First-principles data

W2Co3Rh3 (space group Pm)
functional: r²SCAN
remark: metallic, and in good metals electrons carry most of the heat
bulk modulus divided by modulus of rigidity: 2.06
longitudinal wave velocity: 5.66 km s⁻¹
transverse sound velocity: 3.07 km s⁻¹
Debye-averaged speed of sound: 3.43 km s⁻¹
ΘD: 434 K
minimum lattice thermal conductivity: 1.2 W/(m·K)

Y4GeBiTe2 (space group P2/m)
functional: r2SCAN+rVV10
remark: metallic, and in good metals electrons carry most of the heat
bulk modulus divided by modulus of rigidity: 1.59
longitudinal wave velocity: 4.31 km s⁻¹
transverse sound velocity: 2.52 km s⁻¹
Debye-averaged speed of sound: 2.80 km s⁻¹
ΘD: 271 K
minimum lattice thermal conductivity: 0.55 W/(m·K)

CdInAsS (space group R3m)
functional: r2SCAN+rVV10
bulk modulus divided by modulus of rigidity: 2.67
longitudinal wave velocity: 4.18 km s⁻¹
transverse sound velocity: 2.09 km s⁻¹
Debye-averaged speed of sound: 2.35 km s⁻¹
ΘD: 234 K
minimum lattice thermal conductivity: 0.52 W/(m·K)

Pd8Ga (space group I4/mmm)
functional: r²SCAN
remark: metallic, and in good metals electrons carry most of the heat
bulk modulus divided by modulus of rigidity: 4.21
longitudinal wave velocity: 4.58 km s⁻¹
transverse sound velocity: 1.94 km s⁻¹
Debye-averaged speed of sound: 2.20 km s⁻¹
ΘD: 267 K
minimum lattice thermal conductivity: 0.78 W/(m·K)

Pt2SnSb (space group P-6m2)
functional: r²SCAN
remark: metallic, and in good metals electrons carry most of the heat
bulk modulus divided by modulus of rigidity: 3.29
longitudinal wave velocity: 3.98 km s⁻¹
transverse sound velocity: 1.85 km s⁻¹
Debye-averaged speed of sound: 2.08 km s⁻¹
ΘD: 227 K
minimum lattice thermal conductivity: 0.57 W/(m·K)

Zn2As2O7 (space group C2/c)
functional: r²SCAN
bulk modulus divided by modulus of rigidity: 1.91
longitudinal wave velocity: 5.04 km s⁻¹
transverse sound velocity: 2.80 km s⁻¹
Debye-averaged speed of sound: 3.12 km s⁻¹
ΘD: 401 K
minimum lattice thermal conductivity: 1.1 W/(m·K)

Y2RhIn8 (space group P4/mmm)
functional: r²SCAN
remark: metallic, and in good metals electrons carry most of the heat
bulk modulus divided by modulus of rigidity: 2.01
longitudinal wave velocity: 3.90 km s⁻¹
transverse sound velocity: 2.14 km s⁻¹
Debye-averaged speed of sound: 2.38 km s⁻¹
ΘD: 248 K
minimum lattice thermal conductivity: 0.56 W/(m·K)

double perovskite Ca2InOsO6
functional: r²SCAN
bulk modulus divided by modulus of rigidity: 2.22
longitudinal wave velocity: 6.39 km s⁻¹
transverse sound velocity: 3.39 km s⁻¹
Debye-averaged speed of sound: 3.79 km s⁻¹
ΘD: 489 K
minimum lattice thermal conductivity: 1.4 W/(m·K)

CrFe2Ni5 (space group I4/mmm)
functional: r²SCAN
remark: metallic, and in good metals electrons carry most of the heat
bulk modulus divided by modulus of rigidity: 1.95
longitudinal wave velocity: 6.17 km s⁻¹
transverse sound velocity: 3.40 km s⁻¹
Debye-averaged speed of sound: 3.79 km s⁻¹
ΘD: 505 K
minimum lattice thermal conductivity: 1.4 W/(m·K)

Ba2Sr2BiSbO (space group I4mm)
functional: r2SCAN+rVV10
bulk modulus divided by modulus of rigidity: 1.55
longitudinal wave velocity: 3.65 km s⁻¹
transverse sound velocity: 2.15 km s⁻¹
Debye-averaged speed of sound: 2.38 km s⁻¹
ΘD: 221 K
minimum lattice thermal conductivity: 0.43 W/(m·K)

C14H16N2O6Zn (space group P-1)
functional: r2SCAN+rVV10
bulk modulus divided by modulus of rigidity: 2.07
longitudinal wave velocity: 3.74 km s⁻¹
transverse sound velocity: 2.03 km s⁻¹
Debye-averaged speed of sound: 2.26 km s⁻¹
ΘD: 322 K
minimum lattice thermal conductivity: 0.99 W/(m·K)

CaZn11Al (space group C2/m)
functional: r²SCAN
remark: metallic, and in good metals electrons carry most of the heat
bulk modulus divided by modulus of rigidity: 1.51
longitudinal wave velocity: 4.88 km s⁻¹
transverse sound velocity: 2.90 km s⁻¹
Debye-averaged speed of sound: 3.21 km s⁻¹
ΘD: 383 K
minimum lattice thermal conductivity: 0.95 W/(m·K)

Sc2Hf (space group C2/m)
functional: r²SCAN
remark: metallic, and in good metals electrons carry most of the heat
bulk modulus divided by modulus of rigidity: 1.54
longitudinal wave velocity: 4.61 km s⁻¹
transverse sound velocity: 2.72 km s⁻¹
Debye-averaged speed of sound: 3.01 km s⁻¹
ΘD: 312 K
minimum lattice thermal conductivity: 0.68 W/(m·K)

ZnMnSn2O6 (space group R3)
functional: r2SCAN+U
bulk modulus divided by modulus of rigidity: 3.04
longitudinal wave velocity: 6.02 km s⁻¹
transverse sound velocity: 2.88 km s⁻¹
Debye-averaged speed of sound: 3.24 km s⁻¹
ΘD: 424 K
minimum lattice thermal conductivity: 1.3 W/(m·K)

Ca3FeN3 (space group P63/m)
functional: r²SCAN
bulk modulus divided by modulus of rigidity: 1.72
longitudinal wave velocity: 6.77 km s⁻¹
transverse sound velocity: 3.87 km s⁻¹
Debye-averaged speed of sound: 4.30 km s⁻¹
ΘD: 511 K
minimum lattice thermal conductivity: 1.3 W/(m·K)

MgHf4Co5 (space group P4/mmm)
functional: r²SCAN
remark: metallic, and in good metals electrons carry most of the heat
bulk modulus divided by modulus of rigidity: 1.60
longitudinal wave velocity: 4.66 km s⁻¹
transverse sound velocity: 2.72 km s⁻¹
Debye-averaged speed of sound: 3.02 km s⁻¹
ΘD: 360 K
minimum lattice thermal conductivity: 0.90 W/(m·K)

ScTaCr4 (space group F-43m)
functional: r²SCAN
remark: metallic, and in good metals electrons carry most of the heat
bulk modulus divided by modulus of rigidity: 2.68
longitudinal wave velocity: 6.05 km s⁻¹
transverse sound velocity: 3.02 km s⁻¹
Debye-averaged speed of sound: 3.39 km s⁻¹
ΘD: 418 K
minimum lattice thermal conductivity: 1.2 W/(m·K)

WAl6Ge (space group Pm-3)
functional: r²SCAN
remark: metallic, and in good metals electrons carry most of the heat
bulk modulus divided by modulus of rigidity: 1.25
longitudinal wave velocity: 6.82 km s⁻¹
transverse sound velocity: 4.24 km s⁻¹
Debye-averaged speed of sound: 4.67 km s⁻¹
ΘD: 557 K
minimum lattice thermal conductivity: 1.4 W/(m·K)

MgNi4In (space group F-43m)
functional: r²SCAN
remark: metallic, and in good metals electrons carry most of the heat
bulk modulus divided by modulus of rigidity: 2.63
longitudinal wave velocity: 5.34 km s⁻¹
transverse sound velocity: 2.68 km s⁻¹
Debye-averaged speed of sound: 3.01 km s⁻¹
ΘD: 380 K
minimum lattice thermal conductivity: 1.1 W/(m·K)

CaScCu2Si2 (space group P-3m1)
functional: r²SCAN
remark: metallic, and in good metals electrons carry most of the heat
bulk modulus divided by modulus of rigidity: 1.55
longitudinal wave velocity: 6.07 km s⁻¹
transverse sound velocity: 3.58 km s⁻¹
Debye-averaged speed of sound: 3.97 km s⁻¹
ΘD: 454 K
minimum lattice thermal conductivity: 1.1 W/(m·K)

SrPt3As (space group P4mm)
functional: r²SCAN
remark: metallic, and in good metals electrons carry most of the heat
bulk modulus divided by modulus of rigidity: 2.94
longitudinal wave velocity: 3.85 km s⁻¹
transverse sound velocity: 1.86 km s⁻¹
Debye-averaged speed of sound: 2.09 km s⁻¹
ΘD: 232 K
minimum lattice thermal conductivity: 0.59 W/(m·K)

LaZnGa2Al (space group I-4m2)
functional: r²SCAN
remark: metallic, and in good metals electrons carry most of the heat
bulk modulus divided by modulus of rigidity: 1.72
longitudinal wave velocity: 4.76 km s⁻¹
transverse sound velocity: 2.72 km s⁻¹
Debye-averaged speed of sound: 3.02 km s⁻¹
ΘD: 333 K
minimum lattice thermal conductivity: 0.77 W/(m·K)

Y3Mg3Ir2Ag (space group P-62m)
functional: r²SCAN
remark: metallic, and in good metals electrons carry most of the heat
bulk modulus divided by modulus of rigidity: 2.79
longitudinal wave velocity: 4.19 km s⁻¹
transverse sound velocity: 2.06 km s⁻¹
Debye-averaged speed of sound: 2.32 km s⁻¹
ΘD: 249 K
minimum lattice thermal conductivity: 0.60 W/(m·K)

YHfF7 (space group P21)
functional: r²SCAN
bulk modulus divided by modulus of rigidity: 1.66
longitudinal wave velocity: 4.51 km s⁻¹
transverse sound velocity: 2.61 km s⁻¹
Debye-averaged speed of sound: 2.89 km s⁻¹
ΘD: 347 K
minimum lattice thermal conductivity: 0.88 W/(m·K)